Formula, System, Functional, Remark, Result
regular network In-O bond near the interface of a-In₃GaZn₂O₈ with an a-Al₂O₃ overlayer, "1.7 Å into the amorphous In3GaZn2O8 from interface 1, total charge 0, reaction: In-O + H2 → In-H + H-O", RPBE, one path at one site in one model; may include a change elsewhere in the stack; the end is hardly a minimum; no saddle lies above both ends; not checked against measurements, "Ea,rev 0.00 eV"
"antipolar orthorhombic (Pbca) HfO₂ doped with 18.8 cat.% Lu, charge-compensated by oxygen vacancies on 4.69% of the O sites", "stress-free, one quasi-random Hf26Lu6O61 cell", PBEsol, not checked against measurements, short lattice constant of the pseudocubic cell 5.058 Å; bpc (apc ≤ bpc ≤ cpc) 5.103 Å; longest pseudocubic axis 5.188 Å